compound, case, theory, remark, result
hydroxylated (001) face of monoclinic-phase HfO2 with bridge-bonded OH at an areal density of 7.6 nm⁻², "band of the bend of OH bonded to two Hf (the 3rd highest in wavenumber of 3 such; 3 modes per cell) at the reacting site before the step O-H* + O-HfCl3* → (O)2HfCl2* + HCl (earlier: HfCl4 binds at O-H and loses Cl as HCl; one surface proton had also moved), 1.1 nm² supercell", rev-vdW-DF2, not checked against measurements, surface-normal component of the infrared intensity per cell 16 km/mol
"SH/H-terminated Ge(100)-(2×1) (one of each per dimer, all SH on the same side of the dimer row)", "band of the umbrella of CH3 bonded to N (6 modes per cell) at the reacting site after the step S-H* + Hf(NMe2)4 → S-Hf(NMe2)3* + HNMe2, 1.3 nm² supercell", PBEsol, "not checked against measurements; the product may have lower forms; rough, from few k-points", in-plane IR intensity per cell (x + y) 19 km/mol
bare Ir(111) surface, "band of the skeletal bend at CH bonded to two C and Ir (mixed with the rock of CH3 bonded to Pt; skeletal bend at Pt bonded to four C and three Ir; the higher in wavenumber of 2 such; one mode per cell) at the reacting site after the step Pt(MeCp)Me3 → Pt(MeCp)Me2* + Me*, 1.0 nm² supercell", PBEsol, "not checked against measurements; other bonds also changed, which the equation doesn't show; the product may have lower forms", surface-normal component of the infrared intensity per cell 2.4 km/mol
Q³ α-cristobalite SiO2(101) surface (4.9 SiOH nm⁻²), "band of the bend of OH bonded to Hf and Si (mixed with the Si-O stretch of OH bonded to Si; bend of OH bonded to Si; 2 modes per cell) at the reacting site before the step Hf-O-H* + Ti(OMe)4 → Hf-O-Ti(OMe)3* + MeOH (earlier: HfCl4 binds at O-H and loses Cl as HCl, then H2O replaces the grafted group's Cl with OH, releasing HCl (three times)), 1.6 nm² supercell", rev-vdW-DF2, not checked against measurements, surface-normal component of the infrared intensity per cell 15 km/mol
AlN(10-10) fully covered with Al–NH2 and N–H groups (one adsorbate per top-layer Al or N), "band of the Al-N stretch of NH2 bonded to Al (mixed with the motion of the slab's own bonds; the lower in wavenumber of 2 such; 5 modes per cell) at the reacting site before the step N-H* + MoO2Cl2 → N-MoO2Cl* + HCl, 0.9 nm² supercell", PBEsol, "not checked against measurements; rough, from few k-points", in-plane IR intensity per cell (x + y) 27 km/mol
bare Mo(110) surface, "band of the C-C stretch of C bonded to two C and two Mo (mixed with the bend of CH bonded to two C and two Mo; C-C stretch of CH bonded to two C and Mo; one mode per cell) at the reacting site after the step C5H5* → C5H4* + H* (earlier: Cp is adsorbed alone), 1.1 nm² supercell", r²SCAN+rVV10, not checked against measurements; the product may have lower forms, surface-normal component of the infrared intensity per cell 0.0 km/mol
hydroxylated α-Al2O3(0001) surface with 15.3 bridging OH groups per nm², "band of the O-H stretch of hydrogen-bonded OH bonded to two Al (the lower in wavenumber of 2 such; 3 modes per cell) at the reacting site before the step O-SiMe3* + ZnEt2 → O-ZnEt* + SiMe3Et (earlier: SiMe3(NMe2) binds at O-H and loses NMe2 as HNMe2), 1.4 nm² supercell", PBEsol, not checked against measurements, surface-normal component of the infrared intensity per cell 5.1 km/mol
amorphous InGaZnO4 with 6.9 OH/nm², "band of the bend of OH bonded to Al and In (one mode per cell) at the reacting site before the step O-H* + O-AlMe2* → (O)2AlMe* + CH4 (earlier: AlMe3 monomer binds at O-H and loses Me as CH4), 1.2 nm² supercell", r²SCAN+rVV10, "not checked against measurements; one small patch, and a learned potential made the glass; noisy force constants", surface-normal component of the infrared intensity per cell 74 km/mol
"β-Si3N4(0001) (NH2: 6.0 nm⁻², NH: 6.0 nm⁻²)", "band of the antisymmetric Si-N stretch of N bonded to Hf and two Si (one mode per cell) at the reacting site before the step N-HfCl3* + N2H4 → N-HfCl2(NHNH2)* + HCl (earlier: HfCl4 binds at N-H and loses Cl as HCl), 1.5 nm² supercell", r²SCAN+rVV10, not checked against measurements, surface-normal component of the infrared intensity per cell 61 km/mol
GaAs(110) fully covered with Ga–OH and As–H groups (one adsorbate per top-layer Ga or As), "band of the torsion of OH bonded to Ga (the highest in wavenumber of 3 such; one mode per cell) at the reacting site after the step O-H* + MoO2Cl2 → O-MoO2Cl* + HCl, 1.4 nm² supercell", PBEsol, not checked against measurements; the product may have lower forms, surface-normal component of the infrared intensity per cell 1.2 km/mol
clean silicon (111)-2×2 with adatoms, "band of the antisymmetric deformation of GeH3 bonded to Si (2 modes per cell) at the reacting site after the step GeH4(g) → GeH3* + H* (at an adatom and the nearest rest atom (bare Si and bare Si)), 1.5 nm² supercell", rev-vdW-DF2, not checked against measurements; the product may have lower forms, surface-normal component of the infrared intensity per cell 0.0 km/mol
bare Ru(0001) surface, "band of the W-C stretch of C bonded to O, Ru and W (mixed with the skeletal bend at C bonded to O and W; skeletal bend at W bonded to four C and four Ru; 2 modes per cell) at the reacting site after the step W(CO)5* → W(CO)4* + CO* (earlier: W(CO)6 dissociates at its bond to CO), 1.0 nm² supercell", r²SCAN+rVV10, not checked against measurements; the product may have lower forms, surface-normal component of the infrared intensity per cell 8.6 km/mol
"Si0.5Ge0.5(100), with OH on each dimer's Si and H on its Ge, on alternate sides of the row", "band of the skeletal bend at Mo bonded to Cl and three O (one mode per cell) at the reacting site after the step O-H* + MoO2Cl2 → O-MoO2Cl* + HCl, 1.2 nm² supercell", rev-vdW-DF2, not checked against measurements; one random arrangement of the alloy; the product may have lower forms, surface-normal component of the infrared intensity per cell 0.0 km/mol